Calculated properties

DFT-r2SCAN predicts that ZrAsSe (P4/nmm, #129) has an interband ε$_2$ at 0.5 eV of 7.2, an interband ε$_2$ at 0.75 eV of 6.3, an interband ε$_2$ at 1 eV of 9.3, an interband ε$_2$ at 1.25 eV of 11, an interband ε$_2$ at 1.5 eV of 12 and an interband ε$_2$ at 2 eV of 11.
DFT-r2SCAN predicts that L12 Pu$_3$Ga has an interband ε$_2$ at 3 eV of 14 and an interband ε$_2$ at 5 eV of 8.0.
DFT-r2SCAN gives Sr$_2$Ag$_5$Zn$_5$ (Pmmm, #47) an interband ε$_2$ at 3 eV of 4.6 and an interband ε$_2$ at 5 eV of 4.9.
DFT-r2SCAN predicts that ZnInGaSn (F$\bar{4}$3m, #216) has an interband ε$_2$ at 0.5 eV of 117, an interband ε$_2$ at 0.75 eV of 51, an interband ε$_2$ at 1 eV of 111, an interband ε$_2$ at 1.25 eV of 69, an interband ε$_2$ at 1.5 eV of 38 and an interband ε$_2$ at 2 eV of 13.
DFT-r2SCAN gives La$_6$CN$_2$F$_3$ (C2/m, #12) an interband ε$_2$ at 0.5 eV of 44, an interband ε$_2$ at 0.75 eV of 31, an interband ε$_2$ at 1 eV of 23, an interband ε$_2$ at 1.25 eV of 13, an interband ε$_2$ at 1.5 eV of 6.3 and an interband ε$_2$ at 2 eV of 3.8.
DFT-r2SCAN gives Mg$_4$IrPt$_2$ (R$\bar{3}$m, #166) an interband ε$_2$ at 3 eV of 8.4 and an interband ε$_2$ at 5 eV of 4.5.
DFT-r2SCAN gives ZrPdGa$_2$ (P4/mmm, #123) an interband ε$_2$ at 0.5 eV of 32, an interband ε$_2$ at 0.75 eV of 43, an interband ε$_2$ at 1 eV of 29, an interband ε$_2$ at 1.25 eV of 21, an interband ε$_2$ at 1.5 eV of 18 and an interband ε$_2$ at 2 eV of 15.
DFT-r2SCAN gives VRhB3 (Cmcm) an interband ε$_2$ at 0.5 eV of 47, an interband ε$_2$ at 0.75 eV of 43, an interband ε$_2$ at 1 eV of 40, an interband ε$_2$ at 1.25 eV of 33, an interband ε$_2$ at 1.5 eV of 25 and an interband ε$_2$ at 2 eV of 24.
DFT-r2SCAN gives Mg$_4$AgAu$_3$ (R$\bar{3}$m, #166) an interband ε$_2$ at 3 eV of 2.8 and an interband ε$_2$ at 5 eV of 2.9.
DFT-r2SCAN gives Ba$_2$Ga$_3$Al$_4$Si (P$\bar{4}$m2, #115) an interband ε$_2$ at 0.5 eV of 34, an interband ε$_2$ at 0.75 eV of 22, an interband ε$_2$ at 1 eV of 21, an interband ε$_2$ at 1.25 eV of 19, an interband ε$_2$ at 1.5 eV of 22 and an interband ε$_2$ at 2 eV of 29.
DFT-r2SCAN gives Sr$_2$Ir$_3$ZnGe$_4$ (P$\bar{4}$m2, #115) an interband ε$_2$ at 0.5 eV of 85, an interband ε$_2$ at 0.75 eV of 59, an interband ε$_2$ at 1 eV of 41, an interband ε$_2$ at 1.25 eV of 27, an interband ε$_2$ at 1.5 eV of 22 and an interband ε$_2$ at 2 eV of 9.9.
DFT-r2SCAN gives CaCu$_2$GeSi (I4mm, #107) an interband ε$_2$ at 0.5 eV of 25, an interband ε$_2$ at 0.75 eV of 22, an interband ε$_2$ at 1 eV of 15, an interband ε$_2$ at 1.25 eV of 11, an interband ε$_2$ at 1.5 eV of 9.0 and an interband ε$_2$ at 2 eV of 7.8.
r2SCAN+rVV10 predicts that C$_6$H$_8$FeN$_{10}$O$_2$S$_2$ (C2/c, #15) has an interband ε$_2$ at 0.5 eV of 0.08, an interband ε$_2$ at 0.75 eV of 0.42, an interband ε$_2$ at 1 eV of 0.25, an interband ε$_2$ at 1.25 eV of 0.00, an interband ε$_2$ at 1.5 eV of 0.00 and an interband ε$_2$ at 2 eV of 0.44.
DFT-r2SCAN predicts that Sc$_2$AgAu (Fm$\bar{3}$m, #225) has an interband ε$_2$ at 3 eV of 8.1 and an interband ε$_2$ at 5 eV of 6.4.
DFT-r2SCAN predicts that Ba$_2$PdZn$_2$ (C2/m, #12) has an interband ε$_2$ at 0.5 eV of 71, an interband ε$_2$ at 0.75 eV of 44, an interband ε$_2$ at 1 eV of 33, an interband ε$_2$ at 1.25 eV of 23, an interband ε$_2$ at 1.5 eV of 21 and an interband ε$_2$ at 2 eV of 10.
DFT-r2SCAN predicts that RhCuZn2 (I4/mmm) has an interband ε$_2$ at 3 eV of 8.9 and an interband ε$_2$ at 5 eV of 9.8.
DFT-r2SCAN predicts that Pd$_7$In (I4/mmm, #139) has an interband ε$_2$ at 0.5 eV of 95, an interband ε$_2$ at 0.75 eV of 54, an interband ε$_2$ at 1 eV of 39, an interband ε$_2$ at 1.25 eV of 35, an interband ε$_2$ at 1.5 eV of 29 and an interband ε$_2$ at 2 eV of 18.
DFT-r2SCAN gives Sc2PdAl (P4/mmm) an interband ε$_2$ at 3 eV of 11 and an interband ε$_2$ at 5 eV of 11.
DFT-r2SCAN gives YCu2Al (R-3m) an interband ε$_2$ at 3 eV of 5.9 and an interband ε$_2$ at 5 eV of 8.3.
DFT-r2SCAN predicts that Sc$_3$SiN (P4/mbm, #127) has an interband ε$_2$ at 3 eV of 12 and an interband ε$_2$ at 5 eV of 8.2.
DFT-r2SCAN predicts that Hf$_3$O (P6$_3$22, #182) has an interband ε$_2$ at 3 eV of 16 and an interband ε$_2$ at 5 eV of 7.8.
DFT-r2SCAN predicts that Fe$_2$Co$_3$ (R$\bar{3}$m, #166) has an interband ε$_2$ at 3 eV of 20 and an interband ε$_2$ at 5 eV of 5.1.
r2SCAN+rVV10 gives La4GeSbS2 (P2/m) an interband ε$_2$ at 3 eV of 7.5 and an interband ε$_2$ at 5 eV of 6.9.
DFT-r2SCAN predicts that SrCaLa$_2$Co (P4/mmm, #123) has an interband ε$_2$ at 0.5 eV of 46, an interband ε$_2$ at 0.75 eV of 41, an interband ε$_2$ at 1 eV of 33, an interband ε$_2$ at 1.25 eV of 22, an interband ε$_2$ at 1.5 eV of 20 and an interband ε$_2$ at 2 eV of 16.